First-principles data

When Hg₂Mg₂Se₃Te (space group Cm) is calculated with SevenNet-0 (machine-learned potential), the shear modulus (VRH average) is 12.61 GPa, the E_VRH is 34.24 GPa, the maximum phonon frequency at Γ (simulation cell) is 263.9 cm^-1, the energy relative to the composition-weighted average of MgHgSe₂ and MgHgTe₂ in their Cm forms is 7.116 meV/atom, the Poisson's ratio νH in the Hill approximation is 0.358 and the polycrystalline longitudinal elastic wave velocity vl is 3.200 km/s.